Calculated properties

Al2LaO6Y (R32) by LAK => computed VBM–CBM gap 5.34 eV
hafnium germanate (HfGeO4) (P-4m2), at a pressure of 5 GPa by HSE06@PBE => computed VBM–CBM gap 2.72 eV
tetragonal magnesium hydride, at a pressure of 8 GPa by vdW-DF-C09 => computed VBM–CBM gap 3.69 eV
ordered Ge1.5Si1.5N4 (P-6) by PBE0@PBE => computed VBM–CBM gap 5.25 eV
HfO5W (Pmn21), under biaxial strain of +1% in the (010) plane by DFT (PBE) => computed VBM–CBM gap 0.66 eV
Ge3S2Se2Sn (Pm), under biaxial strain of +2.4% in the (001) plane by WC => computed VBM–CBM gap 0.97 eV
AuGaSTe (R3m) by r2SCAN+rVV10 => computed VBM–CBM gap 0.00 eV
tetragonal lead titanate (P4mm) by GW (G₀W₀@PBE) => computed VBM–CBM gap 3.38 eV
Au2Ag3Pd3 (P4mm) by PW91 => computed VBM–CBM gap 0.00 eV
lead chloride (PbCl2) (Cmce), in the unit cell of PbBr2 by DFT (PBE) => computed VBM–CBM gap 2.91 eV; vs lab value: unstrained PbCl2 (orthorhombic, Pnma): band gap = 4.86 eV (5 K, from n=1 and n=2 excitons, assumed hydrogenic, exciton series)
BiSe4Ta (Cm), under biaxial strain of +2% in the (100) plane, other dimensions fixed by PBE+D3(BJ) => computed VBM–CBM gap 0.00 eV
GeHf2O6 (C2), +3.6% biaxial strain in the (100) plane by HSE06@PBE => computed VBM–CBM gap 5.88 eV